Computed values

At the r2SCAN+rVV10 level, a single C adatom on Mo(100) (remark: not checked against measurements; probably depends on the cell's size; the slab's magnetism may be an artefact) shows an energy of adsorption from the free atom (negative for stable adsorption) of -9.028 eV.
At the r2SCAN+rVV10 level, a single Au atom adsorbed on Cu(100) at a biaxial strain of −1.5% (remark: this method missed its lab check on metal adatoms) shows an energy of adsorption from the free atom (negative for stable adsorption) of -3.789 eV.
According to DFT-PBEsol, a single Mg adatom on Zn(0001) (remark: the same calculation in r2SCAN+rVV10 missed its lab check on metal adatoms) has an energy of adsorption from the free atom (negative for stable adsorption) of -0.720 eV.
According to r2SCAN+rVV10, a single S adatom on Ti(0001) (remark: not checked against measurements) has an energy of adsorption from the free atom (negative for stable adsorption) of -6.766 eV.
At the r2SCAN+rVV10 level, a single Na adatom on the Al(111) surface (remark: this method missed its lab check on metal adatoms) shows an energy of adsorption from the free atom (negative for stable adsorption) of -1.576 eV.
At the r2SCAN+rVV10 level, a single Cr adatom on the Rh(111) surface (remark: this method missed its lab check on metal adatoms; functionals disagree on its spin; the slab's magnetism may be an artefact) shows an energy of adsorption from the free atom (negative for stable adsorption) of -3.236 eV.
According to r2SCAN+rVV10, one Ta adatom on strained Au(111) (ε_xx = ε_yy = +3%) (remark: this method missed its lab check on metal adatoms; a lower site may have been missed; the adatom is metastable, as it's lower once it enters or rearranges the surface) has an energy of adsorption from the free atom (negative for stable adsorption) of -4.918 eV.
At the r2SCAN+rVV10 level, Co on Ir(111)-supported pseudomorphic bilayer Cu (one adatom) (remark: this method missed its lab check on metal adatoms; the added element's arrangement is assumed) shows an energy of adsorption from the free atom (negative for stable adsorption) of -3.186 eV.
According to r2SCAN+rVV10, a single In adatom on the Ni(111) surface (remark: this method missed its lab check on metal adatoms) has an energy of adsorption from the free atom (negative for stable adsorption) of -3.414 eV.
According to HSE06+D3(BJ)//r2SCAN+rVV10, one germanium atom adsorbed on a 1T-phase HfS2 monolayer (remark: not checked against measurements; the program warned about an electronic state; may depend on the cell and k-mesh) has an energy of adsorption from the free atom (negative for stable adsorption) of -1.911 eV.
At the r2SCAN+rVV10 level, one Cu adatom on strained Ag(111) (ε_xx = ε_yy = +1.5%) (remark: this method missed its lab check on metal adatoms) shows an energy of adsorption from the free atom (negative for stable adsorption) of -2.776 eV.
At the r2SCAN+rVV10 level, Y single adatom on anatase TiO2 (101), no adsorbates (remark: this method missed its lab check on metal adatoms; a lower site may have been missed; the adatom is metastable, as it's lower once it enters or rearranges the surface) shows an energy of adsorption from the free atom (negative for stable adsorption) of -6.175 eV.
At the r2SCAN+rVV10 level, an individual Hf adatom on the bare Ta-terminated (0001) face of θ-phase TaN (remark: this method missed its lab check on metal adatoms; the program warned about an electronic state; the slab's magnetism may be an artefact) shows an energy of adsorption from the free atom (negative for stable adsorption) of -6.417 eV.
At the DFT-PBEsol level, Rh₁/h-BN monolayer (single adatom) (remark: the same calculation in r2SCAN+rVV10 missed its lab check on metal adatoms) shows an energy of adsorption from the free atom (negative for stable adsorption) of -1.711 eV.
At the r2SCAN+rVV10 level, one Cr adatom on H/Si(100)-(2×1) with H–Si–Si–H dimers (remark: this method missed its lab check on metal adatoms; the adatom is metastable, as it's lower once it enters or rearranges the surface; it lies within the top layers, so is no ordinary adatom; may depend on the cell and k-mesh) shows an energy of adsorption from the free atom (negative for stable adsorption) of -1.535 eV.
According to r2SCAN+rVV10, a single Pt adatom on monolayer MoSe2 (remark: this method missed its lab check on metal adatoms) has an energy of adsorption from the free atom (negative for stable adsorption) of -2.970 eV.
According to HSE06+D3(BJ)//r2SCAN+rVV10, In/AlN(10-10) (single adatom, bare surface) (remark: the same calculation in r2SCAN+rVV10 missed its lab check on metal adatoms; D3's coefficients switch near this geometry) has an energy of adsorption from the free atom (negative for stable adsorption) of -2.228 eV.
According to HSE06+D3(BJ)//r2SCAN+rVV10, Pd/InP(110) (single adatom, bare surface) (remark: the same calculation in r2SCAN+rVV10 missed its lab check on metal adatoms; the adatom is metastable, as it's lower once it enters or rearranges the surface; it lies within the top layers, so is no ordinary adatom) has an energy of adsorption from the free atom (negative for stable adsorption) of -3.261 eV.
At the DFT-PBEsol level, Co adatom on graphene, biaxial tensile strain ε = 1.5%, single-adatom limit (remark: the same calculation in r2SCAN+rVV10 missed its lab check on metal adatoms; functionals disagree on its spin) shows an energy of adsorption from the free atom (negative for stable adsorption) of -1.954 eV.
At the DFT-PBEsol level, a single Co adatom on the Ta(110) surface alloy with 25 at.% Ga in the outermost layer (remark: the same calculation in r2SCAN+rVV10 missed its lab check on metal adatoms; the added element's arrangement is assumed) shows an energy of adsorption from the free atom (negative for stable adsorption) of -5.460 eV.
At the RPBE level, a single W adatom on Ru(0001) with Sb in a quarter of its top layer (remark: the same calculation in r2SCAN+rVV10 missed its lab check on metal adatoms; the adatom is metastable, as it's lower once it enters or rearranges the surface; the added element's arrangement is assumed) shows an energy of adsorption from the free atom (negative for stable adsorption) of -5.455 eV.
According to RPBE, a single Zr adatom on the Re(0001) surface (remark: the same calculation in r2SCAN+rVV10 missed its lab check on metal adatoms) has an energy of adsorption from the free atom (negative for stable adsorption) of -5.946 eV.
At the r2SCAN+rVV10 level, a single Hf adatom on the Mg(0001) surface (remark: this method missed its lab check on metal adatoms; the adatom is partly embedded, or the surface buckles under it) shows an energy of adsorption from the free atom (negative for stable adsorption) of -2.542 eV.
According to RPBE, a single Au adatom on TiN(111), with a full layer of F in the places of the next N (remark: the same calculation in r2SCAN+rVV10 missed its lab check on metal adatoms; the adatom is metastable, as it's lower once it enters or rearranges the surface; an idealized termination) has an energy of adsorption from the free atom (negative for stable adsorption) of -0.071 eV.